First-principles data

Li4AgF5 (R-3m) (biaxial ε∥ = +3%, (0001) plane) was studied in DFT-PBE, where its lattice constant a equals 3.017 Å, its lattice constant c equals 38.19 Å, its density equals 3.816 g/cm³, its mean distance to the nearest neighbour equals 2.118 Å, its shortest distance from Ag to its first shell of neighbours equals 2.513 Å and its longest distance from Ag to its first shell of neighbours equals 2.513 Å.

Within PBE+U, Na2Li2CrO4 (Cmcm) is found to have a lattice constant a of 8.138 Å, a lattice constant b of 8.297 Å and a lattice constant c of 6.342 Å.

Within DFT-r2SCAN, Ba2ZrTiO6 (P4/mmm) is found to have a lattice constant a of 5.784 Å, a lattice constant c of 4.127 Å, a density of 6.130 g/cm³, a mean distance to the nearest neighbour of 2.187 Å, a shortest distance from Ti to its first shell of neighbours of 1.980 Å and a longest distance from Ti to its first shell of neighbours of 2.063 Å.

SrZrZn4Sb4 (P2/m) (+3% biaxial strain in the (001) plane) was studied in DFT-PBEsol, where its lattice constant a equals 7.178 Å, its lattice constant b equals 4.621 Å, its lattice constant c equals 7.393 Å, its density equals 6.284 g/cm³, its mean distance to the nearest neighbour equals 2.754 Å and its shortest distance from Sb to its first shell of neighbours equals 2.648 Å.

FeCoO2 (P4/mmm) (biaxial ε∥ = -0.75%, (001) plane) was studied in DFT-PBEsol (remark: not the ground state), where its lattice constant a equals 2.967 Å, its lattice constant c equals 4.223 Å, its density equals 6.556 g/cm³, its mean distance to the nearest neighbour equals 2.098 Å, its shortest distance from Fe to its first shell of neighbours equals 2.098 Å and its longest distance from Fe to its first shell of neighbours equals 2.111 Å.

Within DFT-PBEsol, a sheet of BiSbTe3 is found to have a lattice constant a of 4.286 Å, a lattice constant b of 7.454 Å, a mean distance to the nearest neighbour of 3.024 Å and a height between the outermost atoms of 7.466 Å.

Within DFT-PBE, TiMoN2 (P3m1) is found to have a lattice constant a of 2.876 Å, a lattice constant c of 11.12 Å, a density of 7.167 g/cm³ and a mean distance to the nearest neighbour of 2.146 Å.

Within DFT-PBEsol, VNb3N4 (R-3m) (at p = 10 GPa) is found to have a lattice constant a of 3.019 Å, a lattice constant c of 29.55 Å, a density of 8.236 g/cm³, a mean distance to the nearest neighbour of 2.122 Å, a shortest distance from Nb to its first shell of neighbours of 2.157 Å and a longest distance from Nb to its first shell of neighbours of 2.164 Å.